Calculated properties

B1 lead selenide, -1.6% biaxial strain in the (001) plane / PBE / mh* (harmonic average over directions) 0.114 m₀ / E_strain 6.548 meV/atom / ⟨σ∥⟩ (tension positive) -2.242 GPa [lab value: unstrained PbSe (Fm-3m): hole mass 0.34 m_e (weighted average)]
MgSc₂FeSn₃ (Pnma) / PBE / unit cell dimension a 12.85 Å / b-axis lattice constant 4.461 Å / cell parameter along the c axis 10.81 Å